First-principles data

- Ba2Mg6Ga3 (P31m, No. 157), Sn_{Ga} defect, 1 out of 9: PBEsol average DOS within approximately ±0.4 eV of the Fermi level 0.653 states/eV per atom
- Sc5N4 (R-3m, No. 166), neutral Vac_{N} defect (site 1 of 2), 36-atom host supercell: HISS average DOS within approximately ±0.4 eV of the Fermi level 0.310 states/eV per atom
- BiSb3SeTe5 (Imm2): PBEsol average DOS within approximately ±0.4 eV of the Fermi level 0.612 states/eV per atom
- BaFeCoP2 (I-4m2), neutral Co-on-Fe antisite, 25-atom cell: r2SCAN average DOS within approximately ±0.4 eV of the Fermi level 0.550 states/eV per atom
- Y3Ag3Ga8 (C2/m, No. 12): HSE06 average DOS within approximately ±0.4 eV of the Fermi level 0.230 states/eV per atom
- Mn5Si3-type Nb5Si3, As_{Nb} defect (8-fold site), 1 out of 20: HISS average DOS within approximately ±0.4 eV of the Fermi level 0.475 states/eV per atom
- D019 Ti3In (P63/mmc), Ga substituting for In, 1 in 6: HSE06 average DOS within approximately ±0.4 eV of the Fermi level 0.651 states/eV per atom
- L12 VIr3: AM05 average DOS within approximately ±0.4 eV of the Fermi level 0.672 states/eV per atom
- rhombohedral V2O3, Mn_{V} defect, 1 out of 16: PBEsol (remark: doubtful) average DOS within approximately ±0.4 eV of the Fermi level 0.577 states/eV per atom, spin polarization near the Fermi level 21.58 %, cell spin magnetic moment 17.57 μ_B, maximum spin magnetic moment on a single atom 3.061 μ_B
- MoIr3 (P63/mmc): optB88-vdW average DOS within approximately ±0.4 eV of the Fermi level 0.647 states/eV per atom
- Ca2Pt2In3Ga (Cm, No. 8), Ta_{Ca} defect (next to 3 Ga, 7 In and 3 Pt), 1 out of 8: HSE06 average DOS within approximately ±0.4 eV of the Fermi level 0.338 states/eV per atom
- Ga4N2AsSb (P-4m2): rMS-RPBEl (remark: doubtful) average DOS within approximately ±0.4 eV of the Fermi level 0.182 states/eV per atom